Q: What does HSE06 give for Sc substituting for Si in alpha-quartz SiO$_2$ [P3$_2$21] (charge +1, spin 1, about C1 symmetry, nucleus: O with 2 Si at 1.62 Å, 5.2 Å from the atom with the most spin) (remark: a lower, rearranged state exists)?
A: The a$_{iso}$(¹⁷O) is -2.12 MHz, the b(¹⁷O) in A∥ = a + 2b is -9.67 MHz, the oxygen-17 quadrupole coupling constant (QCC) is -4.81 MHz, the quadrupolar asymmetry parameter η$_Q$ is 0.78, the spin density integrated over the atom's Voronoi cell is 0.104 electrons and the PAW-sphere s spin population of the atom is 0.001 electrons.